First-principles data

Compound & System & Functional & Remark & Result \\
\hline
Ru(0001) with one fcc-bound H atom per top-layer Ru atom & N atom (in C10H31N5Ta, which has no bond to the surface; bonded to H, 2 C and Ta) of reacted Ta(NMe2)5 (turned into C10H31N5Ta (with H from the slab, with no bond to the surface)), adsorbed at an areal density of 0.99/nm² & PBEsol ΔSCF on r2SCAN+rVV10 geometries & not checked against measurements; other products may be lower; the hole is probably overscreened in this small cell; a charge-transfer final state, so the main line may lie higher & core-level N 1s binding-energy shift (relative to N bonded to 2 C and Ta in gaseous Ta(NMe2)5, the mean over its unlike such atoms, after adding the adsorbate-free surface's work function) 2.74 eV \\
clean MgO(100) & N atom (bonded to 2 C and Hf, and to Mg of the surface; N-C 1.46 Å, N-Hf 2.07 Å, N-surface Mg 2.42 Å) of intact adsorbed Hf(NMe2)4, adsorbed at an areal density of 0.71/nm² & HSE06 ΔSCF on r2SCAN+rVV10 geometries & not checked against measurements & core-level N 1s binding-energy shift (relative to N bonded to 2 C and Hf in gaseous Hf(NMe2)4) -0.18 eV \\
aluminium nitride (AlN) & Zn substitutional on Al (Zn_{Al}), charge -1, atom: N with 3 Al at 1.84 to 1.85 Å and 1 Zn at 2.02 Å, 2.0 Å from the defect & r2SCAN ΔSCF & such values missed their lab check & core-level N 1s binding-energy shift (relative to the perfect crystal) -1.05 eV; initial-state part of the N 1s shift (relative to the perfect crystal) -0.93 eV; final-state (screening) part of the N 1s shift (relative to the perfect crystal) -0.12 eV \\
NH2/NH-terminated β-Si3N4(0001) with 6.0 NH2 nm⁻² and 6.0 NH nm⁻² & N atom (in F4H3MoN2; bonded to 2 H and N; donating an H bond to F) of the adsorbed product of the step N-MoF5* + N2H4 → N-MoF4(NHNH2)* + HF (earlier: MoF6 binds at N-H and loses F as HF), adsorbed at an areal density of 0.67/nm² & r2SCAN ΔSCF on r2SCAN+rVV10 geometries & not checked against measurements; the product may have lower forms & core-level N 1s binding-energy shift (relative to N bonded to 2 H and N in gaseous N2H4) -2.34 eV; initial-state part of the N 1s shift (relative to N bonded to 2 H and N in gaseous N2H4) -0.20 eV; final-state (screening) part of the N 1s shift (relative to N bonded to 2 H and N in gaseous N2H4) -2.14 eV \\